{"formula": "SnIrMnTi", "sg": "F-43m", "xc": "r2SCAN", "log moment slope with log volume": 0.83, "hydrostatic bulk modulus [GPa]": 162}